Simulation summary

HgAsP (No. 156), antimony substituting for phosphorus, on 1 of 9 sublattice sites | rVV10 | density of electronic states g(E) within roughly 0.4 eV on either side of the Fermi level: 0.086 states/eV per atom
Sr6N2OF3 (No. 12) | DFT-LDA (remark: doubtful: it includes the strain energy of another functional's geometry) | ΔEf: -2.4 eV atom⁻¹
(110)-oriented Al2GeSe surface (No. 122), 4.1-Å-thick slab | r2SCAN+rVV10 (remark: doubtful: it includes the strain energy of another functional's geometry) | surface energy γ: 0.7 J/m^2
FrAg3S2 (P-3m1), neutral S vacancy, 36-atom cell | r²SCAN | average outward breathing displacement of the defect's nearest neighbours: 0.009 angstrom | largest host-atom relaxation distance: 0.252 angstrom